DFT results

[GGA-PBEsol] NH₂/H-terminated AlN(101̄0) (one NH₂ on each surface Al, one H on each surface N), band of the twist of NH2 bonded to Al and Hf (mixed with the wag of NH2 bonded to Al and Hf; one mode per cell) at the reacting site before the step N-H* + N-Hf(NH2)3* → (N)2Hf(NH2)2* + NH3 (earlier: HfCl4 binds at N-H and loses Cl as HCl, then NH3 replaces the grafted group's Cl with NH2, releasing HCl (three times)), simulation cell of 0.9 nm² (remark: another conformer than in r2SCAN+rVV10): harmonic frequency ω = 784 cm-1
[PBEsol ΔSCF on r2SCAN+rVV10 geometries] H/Si(100)-(2×1) (1 ML, one H per dimer atom), C atom (in C5H12CuNO; bonded to H, O and 2 C) of the adsorbed product of the step Si-H* + Cu(dmap)2 → Si-Cu(dmap)* + Hdmap (dmap = 1-dimethylamino-2-propoxo), surface concentration Γ = 0.85 nm⁻² (remark: its lab check passed, but had no case like this; the product may have lower forms): C 1s core-level binding energy (CLBE, from the surface's pre-adsorption vacuum level, aligned to one measured peak) = 290.46 eV
[LDA on r2SCAN+rVV10 geometries] free-standing (101) slab of polar orthorhombic (Pca21) HfO₂ with 8 cation layers, bulk P along [001], HF surface density of 1 per 36 Å² on each of the two faces (remark: not checked against measurements; includes the effect of the field from its faces' net charge; it may have no barrier to the lower form; only metastable): slab energy in excess of the bulk crystal and free HF at 0 K, divided by the total area of both surfaces = 0.846 J m-2, relative energy ΔE taking the bulk m-phase (P21/c) and isolated HF at 0 K as zero = 288.9 meV per cation
[r²SCAN] amorphous InZnO_x (In/Zn = 5/1), O atom (bonded to 3 In and 1 Zn; 2.94 Å from the defect) at interstitial H (charge -1; as a hydroxyl; nearest metals Zn at 2.4 Å, Zn at 2.4 Å, Zn at 2.5 Å, In at 2.5 Å and In at 3.1 Å) (remark: such values missed their lab check; a learned potential made the glass; metals trap two of the electrons, and in HSE06 such forms are almost never as stable as charge +1; includes a lasting rearrangement of the glass): NQCC C_Q for ¹⁷O = -3.28 MHz, EFG asymmetry parameter η = 0.81
[LAK on r2SCAN geometries] amorphous In-Ga-Zn oxide (In:Ga:Zn = 5:1:3), In atom (neighbours O at 2.12, 2.18, 2.19, 2.22, 2.29 and 2.54 Å; nearest metal Zn at 3.01 Å; 6.35 Å from the defect) at an O vacancy holding one H (charge 0; as H on metal; the missing O was bonded to 1 Ga and 2 Zn; nearest metals Zn at 1.6 Å, Zn at 2.0 Å, Ga at 2.3 Å, In at 3.1 Å and Ga at 3.4 Å) (remark: not checked against measurements; a learned potential made the glass; it may ionize in a larger cell; the isotropic part lacks core polarization; this form is never the stable one in HSE06): a_iso(¹¹⁵In) = 84.0 MHz, weakest principal hyperfine coupling to the indium-115 nucleus = 81.0 MHz, principal hyperfine parameter A_ii of ¹¹⁵In (second largest in magnitude) = 82.0 MHz, largest-magnitude principal value of the ¹¹⁵In hyperfine tensor = 88.0 MHz
[HSE] rutile (titania), Mn_{Ti}, charge 0, spin 3/2, about D2h symmetry, nucleus: Ti with 6 O at 1.93 to 1.99 Å, 2.93 Å from the atom with the most spin, mean of 2 alike (remark: hardly checked against measurements for such a metal): smallest-magnitude principal value of the ⁴⁷Ti hyperfine tensor = -1.64 MHz, ⁴⁷Ti principal hyperfine coupling constant (intermediate in magnitude) = -1.94 MHz, largest-magnitude principal value of the ⁴⁷Ti hyperfine tensor = -2.62 MHz, core-polarization contribution to the ⁴⁷Ti isotropic hyperfine coupling = 0.05 MHz
[scalar-relativistic ωB97M-V] an isolated pair of neutral La and Pb atoms, lowest electronic state found, spin-unrestricted (remark: unlike r2SCAN's): net number of unpaired electrons at 0.7 Å = 3
[r2SCAN+rVV10] wurtzite ZnO doped with 8.33% Mn on the cation sites, zero stress, single Zn₄₄Mn₄O₄₈ SQS, lowest-energy unconstrained switching path found, 48 f.u. reversed: V_TS per cation = 24.11 Å^3, c/a ratio at the transition state = 1.597
[HSE06 on r2SCAN geometries] amorphous In-Zn oxide (In:Zn = 1:2), Zn atom (bonded to 4 O and 1 H; to 5 O without the defect; 1.97 Å from the defect) at an O vacancy holding one H (charge +1; as H on metal; the missing O was bonded to 1 In and 3 Zn; nearest metals Zn at 1.7 Å, In at 1.9 Å, Zn at 2.2 Å, Zn at 2.7 Å and In at 3.3 Å) (remark: such values missed their lab check; a learned potential made the glass; the sign means little, as η is near 1): C_Q (e²qQ/h) of ⁶⁷Zn = 13.1 MHz
[r2SCAN on r2SCAN+rVV10 geometries] α-cristobalite SiO2(101) with 4.9 Si-H per nm², O atom (in HO2; bonded to O, and to Si of the surface) of reacted O3 (split into OH (with H from the slab, on Si) and HO2 (with H from the slab, on Si)), coverage 0.61 per nm² (remark: other products may be lower; less sure, as electrons probably drifted into a level that the hole pulls down): Bader atomic charge q(O) in the core-hole final state, hole charge counted = -0.41 e, core-hole-induced increase in the adsorbate's Bader electron count (overestimates CT) = 0.22
[rev-vdW-DF2] reaction AlBrCl* → AlBr* + Cl* on Al-terminated D023-ZrAl₃(110) (remark: this method puts whole depositions too far uphill): energy change of the surface reaction, each species adsorbed on its own = 0.11 eV
[HSE06 ΔSCF on r2SCAN+rVV10 geometries] bare (0001) face of beta-Si₃N₄, C atom (bonded to 2 C and Co) of intact adsorbed dicobalt hexacarbonyl tert-butylacetylene, surface concentration Γ = 0.67 nm⁻² (remark: not checked against measurements; the surface is metastable, as it has a lower form; partly dissociated, with a bond stretched by over 18%; at best metastable, as a reacted form is lower; a bond of the surface opens): core-level C 1s binding-energy shift (relative to C bonded to 2 C and 2 Co in gaseous CCTBA) = -1.79 eV
[r2SCAN+rVV10] adsorbate-free Ir(111), band of the C-H stretch of CH2 bonded to C and Ir (the lower in wavenumber of 2 such; one mode per cell) at the reacting site after the step ZnEt* → Zn* + Et* (earlier: ZnEt2 dissociates at its bond to Et), simulation cell of 1.0 nm² (remark: the product may have lower forms): mean internuclear distance r of the bonds taking part in the stretch = 1.100 Å
[rev-vdW-DF2//r2SCAN+rVV10] clean (2×1)-reconstructed Si₀.₅Ge₀.₅(001) under −2.0% epitaxial strain, matched to Si, reaction BH3(g) → BH2* + H* (dissociative adsorption; BH2 goes to the Ge atom and H to the Si atom) at the two atoms of one dimer (bare Si and bare Ge), surface supercell of 2.36 nm² (remark: not checked against measurements; one random arrangement of the alloy): adsorption energy prior to reaction, negative for binding = -1.50 eV
[r2SCAN+rVV10 with spin–orbit coupling] H_ad–Cr_Mo complex, free-standing 2H-phase MoTe₂ single layer (remark: the same atoms are lower as another defect; such values missed their lab check): donor level (+/0) above E_v = 0.02 eV, donor level (+/0) below E_c = 1.02 eV, CTL (+1/0) w.r.t. vacuum = -4.93 eV, acceptor level (0/-) above E_v = 0.81 eV, acceptor level (0/-) below E_c = 0.23 eV, CTL (0/-1) w.r.t. vacuum = -4.14 eV
[RPBE//r2SCAN+rVV10] Ge(111), with one Br on each top Ge atom, etch step (*Ge)3GeBr + H(g) → (*Ge)2GeHBr + *Ge• (H• breaking the Ge-Ge back bond), 1.25 nm² cell (remark: not checked against measurements): pre-reaction adsorption energy (negative = favorable) = 0.07 eV, E_rxn (product minus isolated reactants) = -0.49 eV